Formula; Space group; System; Theory; Result
CsLaHgTe3; Cmcm; -; r²SCAN+rVV10; EFG asymmetry parameter η at the La site 0.15
monoclinic RhPt6Au; C2/m; -; r2SCAN; "EFG asymmetry parameter η at the Rh site 0.03; electric field gradient V_zz at Au 0.83 ×10²¹ V/m²; EFG asymmetry parameter η at the Au site 0.73; Au quadrupolar coupling magnitude 11.0 MHz; highest Au NQR frequency 5.96 MHz"
orthorhombic AgAu2Sn2; Immm; -; r2SCAN; "EFG asymmetry parameter η at the Ag site 0.30; electric field gradient V_zz at Au 5.83 ×10²¹ V/m²; EFG asymmetry parameter η at the Au site 0.25; Au quadrupolar coupling magnitude 77.2 MHz; highest Au NQR frequency 39.0 MHz"
Ag6SnTe4; Fmm2; 119Sn Mössbauer spectrum; r²SCAN+rVV10; EFG asymmetry parameter η at the Sn site 0.39